DFT results

We ran HSE06 on r2SCAN geometries on an In atom (with a share of the trapped electrons; neighbours O at 2.15, 2.21, 2.32, 2.44 and 2.62 Å; nearest metal Ga at 2.66 Å; 1.79 Å from the defect) at an O vacancy (charge 0; the missing O was bonded to 3 In and 1 Ga; nearest metals Ga at 1.5 Å, In at 1.8 Å, In at 2.4 Å, In at 3.3 Å and Ga at 3.3 Å) in amorphous In-Ga oxide (In:Ga = 3:1) (remark: such values missed their lab check, which had only other elements; a learned potential made the glass; the sign means little, as η is near 1) and found that its quadrupole coupling constant C_Q of ¹¹⁵In is -264 MHz and its η (EFG) is 0.97.
When an In atom (bonded to 5 O; 2.60 Å from the defect) at interstitial H (charge -1; as H on metal; nearest metals In at 1.8 Å, In at 2.6 Å, In at 3.2 Å, In at 3.4 Å and Ga at 3.4 Å) in amorphous In-Ga-Zn-O (In:Ga:Zn = 1:2:1) is calculated with HSE06 on r2SCAN geometries (remark: such values missed their lab check, which had only other elements; a learned potential made the glass; usually not the lowest form at this charge), the quadrupole coupling constant C_Q of ¹¹⁵In is 164 MHz.
We ran LAK on r2SCAN geometries on an In atom (bonded to 5 O; 3.83 Å from the defect) at an O vacancy (charge 0; the missing O was bonded to 1 In, 1 Ga and 1 Zn; nearest metals Ga at 1.4 Å, In at 1.8 Å, Zn at 2.5 Å, In at 3.5 Å and In at 3.5 Å) in amorphous In-Ga-Zn-O (In:Ga:Zn = 1:1:4) (remark: such values missed their lab check, which had only other elements; a learned potential made the glass) and found that its quadrupole coupling constant C_Q of ¹¹⁵In is -128 MHz.
When an In atom (bonded to 6 O; 2.85 Å from the defect) at interstitial H (charge +1; as a hydroxyl; nearest metals In at 2.7 Å, Ga at 2.7 Å, In at 2.7 Å, Ga at 2.8 Å and In at 2.9 Å) in a-In-Ga-O (cation ratio In:Ga = 1:1) is calculated with r²SCAN (remark: such values missed their lab check, which had only other elements; a learned potential made the glass; includes a lasting rearrangement of the glass), the quadrupole coupling constant C_Q of ¹¹⁵In is 198 MHz and the η (EFG) is 0.75.
We ran r²SCAN on an In atom (bonded to 5 O; 3.39 Å from the defect) at an O vacancy holding one H (charge +1; as H on metal; the missing O was bonded to 2 In and 2 Ga; nearest metals Ga at 2.1 Å, In at 2.2 Å, In at 2.2 Å, Ga at 2.4 Å and In at 3.5 Å) in amorphous In-Ga-Zn-O (In:Ga:Zn = 3:2:1) (remark: such values missed their lab check, which had only other elements; a learned potential made the glass) and found that its quadrupole coupling constant C_Q of ¹¹⁵In is 134 MHz and its η (EFG) is 0.88.
When an In atom (bonded to 5 O; to 4 O without the defect; 2.72 Å from the defect) at interstitial H (charge -1; as a hydroxyl; nearest metals In at 2.7 Å, In at 2.7 Å, In at 2.9 Å, In at 3.1 Å and Zn at 3.1 Å) in a-In-Zn-O (cation ratio In:Zn = 1:1) is calculated with r²SCAN (remark: such values missed their lab check, which had only other elements; a learned potential made the glass; it may ionize in a larger cell; metals trap two of the electrons, and in HSE06 such forms are almost never as stable as charge +1; includes a lasting rearrangement of the glass), the quadrupole coupling constant C_Q of ¹¹⁵In is -191 MHz and the η (EFG) is 0.89.
We ran r²SCAN on an In atom (bonded to 5 O; to 4 O without the defect; 3.10 Å from the defect) at interstitial H (charge -1; as a hydroxyl; nearest metals Ga at 2.4 Å, In at 2.6 Å, In at 2.7 Å, Ga at 2.7 Å and Ga at 2.9 Å) in low-density amorphous InGaZnO4 (5.53 g/cm³) (remark: such values missed their lab check, which had only other elements; a learned potential made the glass; metals trap two of the electrons, and in HSE06 such forms are almost never as stable as charge +1) and found that its quadrupole coupling constant C_Q of ¹¹⁵In is -347 MHz and its η (EFG) is 0.39.
We ran HSE06 on r2SCAN geometries on an In atom (bonded to 4 O at 2.05 to 2.12 Å) in amorphous In-Ga-Zn-O (In:Ga:Zn = 2:1:1) (defect-free, quenched sample 5) (remark: such values missed their lab check, which had only other elements; a learned potential made the glass) and found that its quadrupole coupling constant C_Q of ¹¹⁵In is -342 MHz.
When an In atom (bonded to 5 O; 2.44 Å from the defect) at interstitial H (charge -1; as a hydroxyl; nearest metals In at 2.4 Å, In at 2.5 Å, In at 2.5 Å, In at 2.6 Å and In at 3.1 Å) in amorphous In-Ga-Zn oxide (In:Ga:Zn = 10:1:1) is calculated with HSE06 on r2SCAN geometries (remark: such values missed their lab check, which had only other elements; a learned potential made the glass; it may ionize in a larger cell; metals trap two of the electrons, and in HSE06 such forms are almost never as stable as charge +1; includes a lasting rearrangement of the glass), the quadrupole coupling constant C_Q of ¹¹⁵In is 245 MHz.
When an In atom (bonded to 5 O; 3.42 Å from the defect) at an O vacancy holding one H (charge -1; as H on metal; the missing O was bonded to 1 In, 1 Ga and 2 Zn; nearest metals In at 1.9 Å, Ga at 1.9 Å, Zn at 2.4 Å, Zn at 2.4 Å and Zn at 3.4 Å) in amorphous In-Ga-Zn-O (In:Ga:Zn = 2:1:3) is calculated with r²SCAN (remark: such values missed their lab check, which had only other elements; a learned potential made the glass; it may ionize in a larger cell; metals trap two of the electrons, and in HSE06 such forms are almost never as stable as charge +1), the quadrupole coupling constant C_Q of ¹¹⁵In is 257 MHz and the η (EFG) is 0.38.
We ran r²SCAN on an In atom (bonded to 6 O at 2.07 to 2.59 Å) in amorphous In-Ga-Zn oxide (In:Ga:Zn = 2:2:1) (defect-free, quenched sample 2) (remark: such values missed their lab check, which had only other elements; a learned potential made the glass) and found that its quadrupole coupling constant C_Q of ¹¹⁵In is 250 MHz and its η (EFG) is 0.83.
When an In atom (bonded to 5 O; 3.59 Å from the defect) at interstitial H (charge -1; as a hydroxyl; nearest metals Zn at 2.3 Å, Zn at 2.5 Å, Zn at 2.6 Å, In at 2.9 Å and Zn at 2.9 Å) in amorphous In-Ga-Zn oxide (In:Ga:Zn = 1:1:2) is calculated with r²SCAN (remark: such values missed their lab check, which had only other elements; a learned potential made the glass; it may ionize in a larger cell; metals trap two of the electrons, and in HSE06 such forms are almost never as stable as charge +1; includes a lasting rearrangement of the glass), the quadrupole coupling constant C_Q of ¹¹⁵In is 235 MHz and the η (EFG) is 0.28.